Computed values

amorphous HfO2 between TiN(001) electrodes with 5.2 more O per nm², mean line of the regular Ti atoms inside the electrode in a stack by PBEsol on r²SCAN geometries (remark: one small model of the interface; the stack has a lower, rebuilt form) -> σ of the initial-state Ti 2p core-level shifts over atoms 0.03 eV
amorphous Al2O3 film with TiN(001) top and bottom electrodes, mean line of the regular Ti atoms inside the electrode in a stack by PBEsol on r²SCAN geometries (remark: one small model of the interface; the stack has a lower, rebuilt form) -> σ of the initial-state Ti 2p core-level shifts over atoms 0.02 eV